Within HSE06, Zn2Ge2AsP3 (C2) is found to have a computed minimum direct energy gap of 1.94 eV, a bandgap calculated with spin–orbit coupling (SOC) of 1.80 eV, a volumetric mass density of 4.44 g/cm³ and an E_hull (compound itself excluded from the hull) of 4 meV atom⁻¹.
Within r2SCAN+rVV10, SnPdNb₂ (Fm3̄m) is found to have an E_f of 0.0 eV/atom.